Calculated properties

Crystal & System & Method & Remark & Result \\
\hline
a-InGaZnO$_4$ cooled at a rate of 270 × 10¹² K/s & O atom (bonded to 1 In, 1 Ga and 2 Zn; to 1 In, 1 Ga and 1 Zn without the defect; 2.94 Å from the defect) at interstitial H (charge -1; as H on metal; nearest metals Ga at 1.6 Å, Ga at 2.2 Å, In at 2.2 Å, Ga at 2.8 Å and Zn at 3.0 Å) & r²SCAN & such values missed their lab check; a learned potential made the glass; usually not the lowest form at this charge & ¹⁷O QCC (C_Q) 3.83 MHz; EFG asymmetry parameter η 0.42 \\
am-Ga$_2$O$_3$ & O atom (bonded to 3 Ga at 1.86 to 1.94 Å), no defects, quench #1 & r2SCAN with semicore states & such values missed their lab check; a learned potential made the glass & ¹⁷O QCC (C_Q) 6.09 MHz \\
In-Ga-Zn oxide (amorphous, 3:1:1 metal atomic ratio) & O atom (bonded to 4 In; 2.98 Å from the defect) at an O vacancy (charge 0; the missing O was bonded to 3 In; nearest metals In at 1.9 Å, In at 1.9 Å, In at 2.0 Å, Ga at 3.5 Å and In at 3.8 Å) & r²SCAN & such values missed their lab check; a learned potential made the glass & ¹⁷O QCC (C_Q) 0.92 MHz; EFG asymmetry parameter η 0.45 \\
amorphous indium zinc oxide with an atomic In:Zn ratio of 1:5 & O atom (bonded to 2 In and 2 Zn at 2.06 to 2.11 Å), no defects, quench #1 & HSE06 on r2SCAN geometries & such values missed their lab check; a learned potential made the glass & ¹⁷O QCC (C_Q) -2.54 MHz \\
In-Ga-Zn oxide (amorphous, 2:1:1 metal atomic ratio) & O atom (bonded to 2 In, 1 Ga and 1 Zn at 1.93 to 2.16 Å) (the higher in coupling of 2 such), no defects, quench #2 & LAK on r2SCAN geometries & such values missed their lab check; a learned potential made the glass; the sign means little, as η is near 1 & ¹⁷O QCC (C_Q) 0.92 MHz \\
In-Ga-Zn oxide (amorphous, 10:1:1 metal atomic ratio) & O atom (bonded to 4 In; 2.80 Å from the defect) at an O vacancy holding two H (charge +2; as one H on metal and a hydroxyl; the missing O was bonded to 2 In, 1 Ga and 1 Zn; nearest metals In at 2.1 Å, Zn at 2.2 Å, In at 2.2 Å, Ga at 2.4 Å and Ga at 3.7 Å) & r²SCAN & such values missed their lab check; a learned potential made the glass & ¹⁷O QCC (C_Q) 2.79 MHz; EFG asymmetry parameter η 0.53 \\
In-Ga-Zn oxide (amorphous, 1:1:4 metal atomic ratio) & O atom (bonded to 1 In and 2 Ga at 1.82 to 2.25 Å), no defects, quench #2 & HSE06 on r2SCAN geometries & such values missed their lab check; a learned potential made the glass & ¹⁷O QCC (C_Q) 5.56 MHz \\